Calculated properties

Compound & Space group & Case & expt. & Theory & Remark & Result \\
\hline
hexagonal MoRe$_3$C$_2$ & P$\bar{6}$m2 & - & - & G0W0 from r2SCAN & - & lifetime of electrons at 2 eV by G0W0 11.3 fs; inelastic mean free path of electrons at 2 eV by G0W0 7.1 nm; inelastic mean free path of electrons at 5 eV by G0W0 0.9 nm; lifetime of holes at 2 eV by G0W0 10.5 fs; inelastic mean free path of holes at 2 eV by G0W0 3.0 nm \\
Al2Ge2O7 & C2/c & temperature: 300 & - & DFT-r2SCAN & - & lattice thermal conductivity along c at 300 K by the Boltzmann equation in r2SCAN 11.69 W/(m K) \\
TaAsS & Immm & - & - & r2SCAN+rVV10 & - & calculated band gap 0.00 eV \\
rhombohedral AuIrS$_2$ & R$\bar{3}$m & temperature: 300 & - & DFT-HSE06 & - & lattice thermal conductivity along c at 300 K by the Boltzmann equation in HSE06 51.92 W/(m K) \\
triclinic barium metasilicate (BaSiO$_3$) & P$\bar{1}$ & - & - & DFT-r2SCAN & - & electronic permittivity by r2SCAN 2.82 \\
NdAg2Ge2 & I4/mmm & - & - & DFT-r2SCAN & 4f moments left out & net moment 0.00 μB per atom \\
monoclinic Ga$_5$Si$_2$As$_5$Se$_4$ & C2 & - & - & r2SCAN+rVV10 & - & bulk modulus 39 GPa \\
Ta3Nb3Sn2 & R32 & - & - & DFT-r2SCAN & - & volume 18.6 Å³ per atom \\
monoclinic CsNa$_2$Be$_6$(BO$_3$)$_5$ & C2 & - & - & DFT-r2SCAN & - & electronic permittivity by r2SCAN 2.41 \\
LaMg3 & Fm-3m & - & - & DFT-r2SCAN & - & density 3.33 g/cm³; energy above competing phases -24 meV/atom; cohesive energy 2.42 eV/atom; states at Fermi level 0.47 per eV per atom \\
millerite (NiS) & R3m & - & density = 5.3 g/cm³ (millerite), cohesive energy = 4.12 eV per atom (millerite) & DFT-r2SCAN & - & density 5.43 g/cm³; energy above competing phases 32 meV/atom; cohesive energy 4.26 eV/atom; states at Fermi level 0.38 per eV per atom \\
monoclinic Y$_2$Sc$_3$O$_7$ & C2/m & - & - & DFT-r2SCAN & - & shear modulus 104 GPa; Young's modulus 263 GPa \\